DFT results

Calculations on the (11-20) surface of Ba2HF3 [R3m] (6.6 Å film) with PBE0@PBE yield an ionization energy of 5.0 eV. Calculations on an isolated sheet of In3GaS4 with PBE+D3(BJ) (remark: doubtful) yield an ionization energy of 6.6 eV. With optB86b-vdW, we obtain for an isolated sheet of Hf2TiS6 [C2/m] (thickness 1 layer) an ionization energy of 6.3 eV. Calculations on a sheet of SnSSe [C2/m] (1 layer) with PBE+D3(BJ) yield an ionization energy of 6.1 eV.